DFT results

formula  symmetry  system  method  resistivity due to phonon scattering at 300 K, calculated with the r2SCAN functional and any correction for spin-orbit interaction [μΩ-cm]  phonon-limited resistivity along the most conductive direction at 300 K [μΩ-cm]  ratio of the resistivity along the least conductive direction to that along the most conductive  r2SCAN electron mean free path at 300 K, including any spin-orbit correction [nm]  Drude relaxation time at 300 K (r2SCAN, with any spin-orbit correction) [fs]  ρ(300 K) for 8 nm × 8 nm wire (r2SCAN, SOC-corrected where applicable) [μΩ-cm]
trigonal ScSiTe  P-3m1, #164  spin-orbit: if heavy  the Boltzmann equation for a metal (on r2SCAN's electron-phonon coupling, with PBEsol's spin-orbit correction)  43.64  29.70  23.74  9.4  12.7  48.7